Q: What does DFT-r2SCAN give for Ag2NiSe4Ta (space group P-42m) (remark: the magnetic order is undecided)?
A: The net magnetic moment is 0.12 μB/atom.

Q: What does DFT-r2SCAN give for Cs2CuNbOTe3 (space group P2_1/c)?
A: The net magnetic moment is 0.00 μB/atom.

Q: What does r2SCAN+rVV10 give for Ag8Cd3Ge4MnSe8Te8 (space group C2) (remark: the magnetic order is undecided)?
A: The net magnetic moment is 0.16 μB/atom.

Q: What does DFT-r2SCAN give for Ca4Mg31Al6 (space group P321)?
A: The net magnetic moment is 0.00 μB/atom.

Task: estimate the DFT-PBEsol result for Dy2Os2Sn (space group C2/c) (remark: 4f moments left out).
Answer: net magnetic moment 0.00 μB/atom

Task: estimate the r2SCAN+rVV10 result for MgCd2BeTe4 (space group I-4).
Answer: net magnetic moment 0.00 μB/atom

Q: What does DFT-r2SCAN give for Mg2Hf5N8 (space group C2/m)?
A: The net magnetic moment is 0.00 μB/atom.

Task: estimate the DFT-r2SCAN result for B4Mo2Ni (space group Immm) (remark: the magnetic order is undecided).
Answer: net magnetic moment 0.14 μB/atom

Task: estimate the DFT-PBEsol result for O5Pd4Sr (space group I4/m).
Answer: net magnetic moment 0.00 μB/atom

Task: estimate the DFT-PBEsol result for NbO5Sb (space group Cc).
Answer: net magnetic moment 0.00 μB/atom

Q: What does r2SCAN+rVV10 give for HgMg3SSe3 (space group R3m)?
A: The net magnetic moment is 0.00 μB/atom.

Q: What does DFT-r2SCAN give for CdMg5S6 (space group C2/m)?
A: The net magnetic moment is 0.00 μB/atom.

Q: What does DFT-r2SCAN give for BeCo3Ge3Ni2 (space group P3m1)?
A: The net magnetic moment is 0.00 μB/atom.

Task: estimate the r2SCAN+rVV10 result for Li4Al4AsSe6Br (space group F-43m).
Answer: net magnetic moment 0.00 μB/atom

Task: estimate the r2SCAN+rVV10 result for NaTa4Ni20Cu4Te4 (space group P4/mmm).
Answer: net magnetic moment 0.00 μB/atom

Q: What does DFT-HSE06 give for RbGeOF (space group Pna21)?
A: The net magnetic moment is 0.00 μB/atom.